## ordered Ga0.8Al0.2As0.6Sb0.4 (space group R3m), +2.4% biaxial strain parallel to (10-10), zero out-of-plane strain
PBEsol results
total energy per atom referenced to zero strain: 12.12 meV atom⁻¹
half-trace of the in-plane stress tensor (compression negative): 3.128 GPa

## Zn2MgO3 (space group P3m1), +3% biaxial strain parallel to (0001), zero out-of-plane strain
PET-OMAD-S+D3(BJ) (machine-learned potential) results
total energy per atom referenced to zero strain: 20.16 meV atom⁻¹
half-trace of the in-plane stress tensor (compression negative): 8.718 GPa

## pyrite PtN2, -1.5% [001] uniaxial strain
MACE-MPA-0 (machine-learned potential) results
total energy per atom referenced to zero strain: 3.100 meV atom⁻¹
uniaxial tensile stress (negative in compression): -6.905 GPa

## Al5In2As4P3 (space group R3m), +1% biaxial strain parallel to (0001), zero out-of-plane strain
PBEsol results
total energy per atom referenced to zero strain: 2.491 meV atom⁻¹
half-trace of the in-plane stress tensor (compression negative): 1.686 GPa